{"formula": "orthorhombic HfO2", "sg": "Pca2_1", "case": "Al_Hf–Y_Hf", "xc": "PBE0", "binding energy (Al_Hf⁰ + Y_Hf⁰ → (Al_Hf–Y_Hf)⁰, energy cost of separating the pair) [eV]": 1.35, "binding energy (Al_Hf⁻¹ + Y_Hf⁻¹ → (Al_Hf–Y_Hf)⁻², energy cost of separating the pair) [eV]": 0.00}
{"formula": "theta-Al2O3", "case": "Hf_Al–N_O", "xc": "HSE06", "binding energy (E_F at midgap, energy cost of separating the pair) [eV]": 0.96, "binding energy (E_F at the CBM, energy cost of separating the pair) [eV]": -0.02, "binding energy (neutral pair from neutral constituents, energy cost of separating the pair) [eV]": 3.96}
{"formula": "wurtzite GaN", "sg": "P63mc", "case": "Mg on Ga's site next to interstitial Ga", "xc": "r²SCAN", "remark": "Mg_Ga–Ga_i(+2) has rearranged away from the named sites", "binding energy (Mg_Ga⁻¹ + Ga_i⁺³ → (Mg_Ga–Ga_i)⁺², energy cost of separating the pair) [eV]": 3.90}
{"formula": "monoclinic O2Zr", "case": "Ga_Zr–La_Zr", "xc": "HSE06", "remark": "the host may rearrange around Ga_Zr–La_Zr(0)", "binding energy (neutral pair from neutral constituents, energy cost of separating the pair) [eV]": 1.98}
{"formula": "diamond cubic Si", "sg": "Fd-3m", "case": "In_Si–F_i", "xc": "r²SCAN", "binding energy (In_Si⁻¹ + F_i⁺¹ → (In_Si–F_i)⁰, energy cost of separating the pair) [eV]": 0.83}
{"formula": "wurtzite ZnO", "sg": "P63mc", "case": "Cl on O's site next to In on Zn's site", "xc": "HSE06", "binding energy (Cl_O⁺¹ + In_Zn⁺¹ → (Cl_O–In_Zn)⁺², energy cost of separating the pair) [eV]": -0.76}
{"formula": "α-quartz O2Si", "case": "Mg_Si–H_i", "xc": "PBE0", "remark": "the host may rearrange around Mg_Si–H_i(+1); the host may rearrange around Mg_Si(0)", "binding energy (Mg_Si⁰ + H_i⁺¹ → (Mg_Si–H_i)⁺¹, energy cost of separating the pair) [eV]": 1.84}
{"formula": "β-Ga2O3", "case": "Sn_Ga–Zr_Ga", "xc": "PBE0", "binding energy (Sn_Ga⁺¹ + Zr_Ga⁺¹ → (Sn_Ga–Zr_Ga)⁺², energy cost of separating the pair) [eV]": -0.41}
{"formula": "monoclinic HfO4Zr", "sg": "Pc", "case": "F_O–Sr_Hf, chemically ordered alloy", "xc": "r²SCAN", "binding energy (F_O⁺¹ + Sr_Hf⁻² → (F_O–Sr_Hf)⁻¹, energy cost of separating the pair) [eV]": 0.77}